DFT results

Ta6Ir5Ru3Al2 in I4mm by PET-OMat-S (machine-learned potential) => isotropic shear modulus μ (Hill approximation) 89.79 GPa, Young's modulus (Voigt–Reuss–Hill average) 239.9 GPa, maximum zone-centre phonon frequency ω<sub>max</sub> of the modelled cell 346.9 1/cm, VRH Poisson's ratio 0.336, v<sub>L</sub> (polycrystal) 4.754 km/s, aggregate shear-wave velocity V<sub>S</sub> 2.363 km/s
(100)-oriented Zr<sub>2</sub>Al<sub>3</sub> surface in Fdd2, No. 43, film 11.9 angstroms in thickness by DFT (r2SCAN) => surface energy 1.87 J/m2
Fe7Ni3 in C2/m, (100) surface, 12.6 Å film by hybrid DFT (HSE06) => calculated energy gap 0.00 eV
BaAlSiF in P4/nmm by DFT (r2SCAN) => formation energy per atom -1.82 eV atom⁻¹
Ga<sub>6</sub>Al<sub>9</sub>AsP<sub>11</sub>Sb<sub>3</sub> in C2, No. 5 by PBEsol+D3(BJ) => calculated maximum gap around the Fermi energy 0.750 eV, calculated energy separation between the highest filled and lowest empty states 0.750 eV
(010)-oriented Ge<sub>6</sub>TeSe<sub>5</sub> surface in Cm, No. 8, film 5.9 angstroms in thickness by LAK (remark: doubtful: it includes the strain energy of another functional's geometry) => surface energy 0.28 J/m2
Ni<sub>3</sub>AgIn<sub>2</sub> in P-6m2, No. 187, zinc dopant on an indium site (6-fold site), 1 out of 12 by DFT (PBEsol) => D(E) averaged from about 0.4 eV below to about 0.4 eV above E<sub>F</sub> 0.784 states/eV per atom
chalcopyrite ZnSiAs2 in I-42d, V substituting for Si, 1 in 8 by DFT (r2SCAN) => net spin magnetic moment per cell 1 μ_B, largest local spin magnetic moment μ<sub>spin</sub> 1.218 μ_B